DFT results

| Compound | System | Method | Remark | Oxygen-17 quadrupolar coupling C_Q [MHz] |
|---|---|---|---|---|
| amorphous InGaZnO4 of low density (5.24 g/cm³) | O atom (bonded to 1 In, 1 Ga and 1 Zn; 3.06 Å from the defect) at an O vacancy holding one H (charge -1; as H on metal; the missing O was bonded to 2 Ga and 2 Zn; nearest metals Ga at 1.8 Å, Zn at 2.5 Å, Ga at 2.9 Å, In at 3.3 Å and Zn at 3.5 Å) | LAK on r²SCAN geometries | such values missed their lab check; a learned potential made the glass; it may ionize in a larger cell; metals trap two of the electrons, and in HSE06 such forms are almost never as stable as charge +1; includes a lasting rearrangement of the glass | 4.63 |